Computed values

α-cristobalite SiO2(101) with 4.9 single silanols per nm², O atom (in C5CrO5; bonded to C) of the adsorbed product of the step Cr(CO)6 → Cr(CO)5* + CO, coverage 0.61 per nm² | PBEsol ΔSCF on r²SCAN+rVV10 geometries (remark: its lab check passed, but had no case like this; the product may have lower forms) | O 1s BE (vs. E_vac of the adsorbate-free surface, one-point calibration to experiment): 538.24 eV | ΔBE(O 1s) vs. the substrate peak: 0.29 eV
monoclinic HfO₂ with a fluorinated (001) face carrying bridging fluorine at an areal density of 7.6 nm⁻², surface O atom (bonded to 2 Hf, and to B of the adsorbate; 0.2 Å below the adsorbate-free surface's top heavy atom) beside intact adsorbed BF3, coverage 0.95 per nm² | HSE06 ΔSCF on r²SCAN+rVV10 geometries (remark: its lab check passed, but had no case like this; one of several forms of this termination; the surface is metastable, as it has a lower form) | O 1s BE (vs. E_vac of the adsorbate-free surface, one-point calibration to experiment): 537.55 eV | ΔBE(O 1s) vs. the substrate peak: 1.07 eV
amorphous Al₂O₃ with 7.2 OH groups/nm², O atom (in H2O; bonded to 2 H, and to Al of the surface; donating 2 H bonds to O) of reacted OH (turned into H2O (with H from the slab, on Al)), coverage 0.90 per nm² | PBEsol ΔSCF on r²SCAN+rVV10 geometries (remark: its lab check passed, but had no case like this; one small patch, and a learned potential made the glass; the surface is metastable, as it has a lower form; other products may be lower) | O 1s BE (vs. E_vac of the adsorbate-free surface, one-point calibration to experiment): 537.86 eV | ΔBE(O 1s) vs. the substrate peak: 1.82 eV
hydroxylated m-ZrO₂(-111) at a bridging OH coverage of 4.5 nm⁻², surface O atom (bonded to 3 Zr, and to Ti of the adsorbate; 0.8 Å below the adsorbate-free surface's top heavy atom) beside the adsorbed product of the step O-H* + TiCl4 → O-TiCl3* + HCl, coverage 0.75 per nm² | PBEsol ΔSCF on r²SCAN+rVV10 geometries (remark: its lab check passed, but had no case like this; the product may have lower forms) | O 1s BE (vs. E_vac of the adsorbate-free surface, one-point calibration to experiment): 535.01 eV | ΔBE(O 1s) vs. the substrate peak: 0.18 eV
hydroxylated cubic bixbyite In₂O₃(111) (3.4 bridging OH/nm²), O atom (in C4H13N2OSn; bonded to H and Sn) of the adsorbed product of the step O-Sn(NMe2)3* + H2O → O-Sn(NMe2)2(OH)* + HNMe2 (earlier: Sn(NMe2)4 binds at O-H and loses NMe2 as HNMe2), coverage 0.56 per nm² | HSE06 ΔSCF on r²SCAN+rVV10 geometries (remark: its lab check passed, but had no case like this; the product may have lower forms) | O 1s BE (vs. E_vac of the adsorbate-free surface, one-point calibration to experiment): 535.06 eV | ΔBE(O 1s) vs. the substrate peak: 1.23 eV
hydroxylated wurtzite ZnO(0001), with 5.6 bridging OH per nm², O atom (in C2H7OSn; bonded to H and Sn, and to Zn of the surface; donating an H bond to O) of the adsorbed product of the step O-SnMe3* + H2O → O-SnMe2(OH)* + CH4 (earlier: SnMe4 binds at O-H and loses Me as CH4), coverage 0.92 per nm² | PBEsol ΔSCF on r²SCAN+rVV10 geometries (remark: its lab check passed, but had no case like this; the slab has an unscreened polarization field; the slab's own field lowers the top's lines by roughly 0.2 eV against the substrate's; the product may have lower forms) | O 1s BE (vs. E_vac of the adsorbate-free surface, one-point calibration to experiment): 534.51 eV | ΔBE(O 1s) vs. the substrate peak: 0.98 eV
clean GaAs(110), O atom (in H2O; bonded to 2 H, and to Ga of the surface; donating an H bond to O) of reacted H2O2 (split into H2O (on Ga) and O (on As and Ga)), coverage 0.74 per nm² | HSE06 ΔSCF on r²SCAN+rVV10 geometries (remark: its lab check passed, but had no case like this; other products may be lower) | O 1s BE (vs. E_vac of the adsorbate-free surface, one-point calibration to experiment): 538.47 eV
hydroxylated hexagonal La₂O₃(0001) with a surface OH concentration of 10.0 × 10¹⁴ cm⁻², surface O atom (bonded to 2 La, and to C of the adsorbate; accepting an H bond from O; level with the adsorbate-free surface's top heavy atom) beside intact adsorbed hexafluoroacetylacetone (enol), coverage 0.83 per nm² | HSE06 ΔSCF on r²SCAN+rVV10 geometries (remark: its lab check passed, but had no case like this; one of several forms of this termination; the surface is metastable, as it has a lower form; a bond of the surface opens; a little less sure, as it converged slowly) | O 1s BE (vs. E_vac of the adsorbate-free surface, one-point calibration to experiment): 534.51 eV
Mo(110) (clean surface), O atom (bonded to C, and to 2 Mo of the surface; one of 2 alike) of intact adsorbed Co(CO)3(NO), coverage 0.89 per nm² | RPBE ΔSCF on r²SCAN+rVV10 geometries (remark: its lab check passed, but had no case like this) | O 1s BE (vs. EF, one-point calibration to experiment): 531.36 eV